First-principles data

Y2Pt4AuSi3 (P-4m2, no. 115) by r²SCAN -> formation energy per atom -1.0 eV per atom
TiV2Ga (Cmcm, no. 63) by r²SCAN -> formation energy per atom -0.3 eV per atom